Calculated properties

We ran r²SCAN+SOC on LaCu2SnSb (110) in P4/nmm (8.8 Å thin film) (remark: doubtful: it includes the strain energy of another functional's geometry) and found that its surface energy is 0.87 J/m².
When Mo substituting for Al in chalcopyrite CuAlS2 in I-42d (1 in 8) is calculated with r²SCAN+rVV10, the net spin moment of the cell is 1 μB and the largest spin moment on one atom is 0.664 μB.
When Ni_Cu (site 1 of 4) in PdAu2Cu4Sn5 in P3m1 (substituted fraction x = 1/12) is calculated with DFT (r2SCAN), the density of states within about 0.4 eV of the Fermi level is 0.400 states/eV per atom.
We ran r²SCAN+rVV10 on Bi3SbGa2Te9 in Cm and found that its volume is 33.4 Å³ per atom.
We ran DFT (r2SCAN) on RuZn3 (100) in I4/mmm (7.4 Å thin film) and found that its work function is 4.29 eV.
We ran DFT (PBEsol) on ScBi2Se2S2Cl in Cm and found that its volume is 23.6 Å³ per atom.
When Pd3Ag in P63/mmc is calculated with DFT (r2SCAN), the density of states within about 0.2 eV of the Fermi level is 1.135 states/eV per atom.
We ran DFT (PBEsol) on a neutral Hg interstitial in Cu2HgSiSe4 in I-42m (32-atom cell, from the pure elements) and found that its defect formation energy is 2.38 eV.
We ran DFT (LDA) on Cu2SiSeTe2 (110) in Cmc21 (12.1 Å thin film) (remark: doubtful: it includes the strain energy of another functional's geometry) and found that its surface energy is 0.38 J/m².
When Hg_Ga in ordered Li2RhAl0.25Ga0.75 in P-43m (substituted fraction x = 1/6) is calculated with optB88-vdW (remark: doubtful: it includes the strain energy of another functional's geometry), the substitution energy is 1.02 eV.
We ran optB88-vdW on Ru substituting for Cu in chalcopyrite CuGaSe2 in I-42d (1 in 10) and found that its net spin moment of the cell is 2.928 μB and its largest spin moment on one atom is 1.773 μB.
We ran DFT (LDA) on neutral Al_La in MgLaCoAl2 in P4/mmm (supercell size: 30 atoms, reference: pure elements) (remark: doubtful: it includes the strain energy of another functional's geometry) and found that its defect formation energy is 2.66 eV.
We ran DFT (r2SCAN) on LuB12 (001) in Fm-3m (3.7 Å thin film) and found that its work function is 6.00 eV. Experiment gives LuB12 (phase not stated) a work function of 4.3 eV (compact sample, effective value at 1900 K, thermionic emission).
We ran PBEsol+D4 on ordered MgSe0.5Te0.5 in R-3m and found that its elastic Debye temperature is 338.6 K.
When IrPt3B8 in Fmm2 is calculated with DFT (r2SCAN), the energy of formation is 0.13 eV per atom.
When neutral V_Pd in Ba2Pd6AlB in C2/m (supercell size: 30 atoms, reference: pure elements) is calculated with hybrid DFT (HSE06) (remark: doubtful: it includes the strain energy of another functional's geometry), the defect formation energy is 1.62 eV.
When Au6CuAgSn6 in R3 is calculated with DFT (PBEsol), the bulk modulus is 56 GPa.
We ran DFT (r2SCAN) on Mg_Sr in Sr2PdAg in P4/mmm (substituted fraction x = 1/16) and found that its density of states within about 0.4 eV of the Fermi level is 0.446 states/eV per atom.
When a 2D sheet of ScOCl in Pmmn (1 layer thick) is calculated with SG4, the ionization potential is 8.16 eV.
When YCoSb2 (100) in P4/nmm (8.5 Å thin film) is calculated with v2-sregTM, the work function is 3.99 eV.
When WMoCrC3 (11-20) in P3m1 (8.5 Å thin film) is calculated with HSEsol, the density of states within about 0.2 eV of the Fermi level is 0.291 states/eV per atom.
We ran DFT (r2SCAN) on a (10-10) film of WCr2 (about 8 Å thick, with Mo for the outermost Cr) and found that its density of states within about 0.2 eV of the Fermi level is 1.030 states/eV per atom.
When Zr2AlSi2 (010) in C2/c (10.4 Å thin film) is calculated with optB88-vdW, the density of states within about 0.2 eV of the Fermi level is 0.469 states/eV per atom.
We ran r²SCAN+D3(BJ) on a 2D sheet of ordered GaSe0.5S0.5 in Pm (2-layer slab) (remark: doubtful) and found that its mean electron mass is 0.39 electron masses.